Simulation summary

NaCu2 in Fd-3m, neutral Cu vacancy, 48-atom cell, Cu-rich by PET-MAD-S 1.6 (machine-learned potential) → E_f 0.89 eV
ZrNbCN in R3m, Zr_Nb×, relative to the pure elements, supercell of 28 atoms by LAK (remark: doubtful: it includes the strain energy of another functional's geometry) → E_f -0.91 eV
NiAl3 in Cmmm, V_Al× (next to 10 Al and 2 Ni), 32-atom supercell, Ni-rich conditions by r2SCAN (remark: doubtful) → E_f 0.29 eV
ZrTiS4 in P-3m1, V_Zr×, relative to the pure elements, supercell of 24 atoms by LDA (remark: doubtful: it includes the strain energy of another functional's geometry) → E_f 9.01 eV
Pb3ZrTi2O9 in Cmm2, V_O× (next to 2 Ti), relative to the pure elements, supercell of 30 atoms by PBEsol (remark: doubtful: it relaxed to a cell whose proportions differ from the given one's by over 8%) → E_f 5.11 eV
Hf3ZrSe8 in P-3m1, V_Hf× (site 1 of 2), relative to the pure elements, supercell of 36 atoms by MACE-MPA-0 (machine-learned potential) (remark: doubtful: it includes the strain energy of another functional's geometry) → E_f 7.00 eV
Ga3P2As in P3m1, V_Ga× (next to 1 As and 3 P), relative to the pure elements, supercell of 24 atoms by revPBE (remark: doubtful: it includes the strain energy of another functional's geometry) → E_f 3.18 eV
Ba2ZrTiO6 in P4mm, neutral O interstitial, 30-atom cell, from the pure elements by PBEsol → E_f 1.23 eV
PtNiGeSi in Pm, Ni_Ge× (8-fold site), relative to the pure elements, supercell of 32 atoms by PBE → E_f 0.91 eV
dolomite-type BaB2TiO6, V_B×, relative to the pure elements, supercell of 30 atoms by MACE-MPA-0 (machine-learned potential) → E_f 9.23 eV
fcc Ir, N_i×, relative to the pure elements, supercell of 27 atoms by MACE-MPA-0 (machine-learned potential) → E_f 3.21 eV
Ga3Al5As8 in P3m1, neutral O interstitial, 48-atom cell, from the pure elements by LDA (remark: doubtful: it includes the strain energy of another functional's geometry) → E_f -2.00 eV
In3Sb in Pm-3m, V_Sb×, 32-atom supercell, Sb-rich conditions by LDA → E_f 0.31 eV
In3GaP4 in P-4m2, V_P× (next to 4 In), biaxially strained by +1.6% in the (001) plane (ordered-cell indices), supercell of 32 atoms, chemical potentials of the pure elements by PBEsol+D3 (remark: doubtful: it includes the strain energy of another functional's geometry) → E_f 2.72 eV
BiSb3Se3Te3 in Cm, neutral Se vacancy (next to 6 Sb), 30-atom cell, from the pure elements by r²SCAN+D4 (remark: doubtful: it includes the strain energy of another functional's geometry) → E_f 1.95 eV
ZrAs in Fm-3m, neutral As vacancy, 32-atom cell, Zr-rich by MACE-MPA-0 (machine-learned potential) → E_f 0.47 eV
ZrCuSiP in P4/nmm, neutral Zr vacancy, 32-atom cell, from the pure elements by MACE-MPA-0 (machine-learned potential) → E_f 4.42 eV
InAlN2 in R3m, V_N× (next to 3 Al and 1 In), relative to the pure elements, supercell of 28 atoms by PBE → E_f 3.40 eV
TaNbO5 in Pm, V_O× (site 3 of 5), relative to the pure elements, supercell of 28 atoms by SevenNet-l3i5 (machine-learned potential) → E_f 5.14 eV
L12 ScPd3, Pd_Sc×, 32-atom supercell, Pd-rich conditions by PET-OMat-S (machine-learned potential) → E_f -0.11 eV
ZnSiO3 in C2/m, V_Zn×, relative to the pure elements, supercell of 30 atoms by r²SCAN+rVV10 (remark: doubtful: it includes the strain energy of another functional's geometry) → E_f 5.69 eV
La3AgGeS7 in P63, V_S× (site 3 of 3), relative to the pure elements, supercell of 24 atoms by rSCAN (remark: doubtful: it includes the strain energy of another functional's geometry) → E_f 1.98 eV
Mg6SbAs3 in Cm, O_i×, relative to the pure elements, supercell of 30 atoms by r2SCAN (remark: doubtful) → E_f -3.33 eV
Hg2ZnSeTe2 in Imm2, Se_Hg× (next to 4 Te), relative to the pure elements, supercell of 30 atoms by PET-OMAD-S (machine-learned potential) → E_f 1.36 eV
InGaAlN3 in Cm, V_N× (next to 1 Al, 2 Ga and 1 In), relative to the pure elements, supercell of 36 atoms by PBE → E_f 2.76 eV
W4S7Te in P3m1, V_S× (site 7 of 7), relative to the pure elements, supercell of 36 atoms by PBE+D3(BJ) → E_f 3.61 eV
CuGaI4 in I-4, V_Cu×, relative to the pure elements, supercell of 30 atoms by PBEsol+D3(BJ) (remark: doubtful: it includes the strain energy of another functional's geometry) → E_f 0.22 eV
W4Se7Te in P3m1, neutral W vacancy (site 3 of 4), 36-atom cell, from the pure elements by PBE (remark: doubtful: it includes the strain energy of another functional's geometry) → E_f 2.86 eV
Sr5Si3 in I4/mcm, V_Si× (8-fold site), 32-atom supercell, Si-rich conditions by PBEsol → E_f 1.58 eV
TiNbCN in P-1, Ti_Nb×, relative to the pure elements, supercell of 32 atoms by PBEsol → E_f -1.03 eV
CoCdAs in P4/nmm, As_i×, relative to the pure elements, supercell of 24 atoms by optB88-vdW (remark: doubtful: it includes the strain energy of another functional's geometry) → E_f 3.22 eV
MgZn2O3 in C2/m, neutral O vacancy (site 2 of 4), 24-atom cell, from the pure elements by LDA (remark: doubtful: it includes the strain energy of another functional's geometry) → E_f 5.39 eV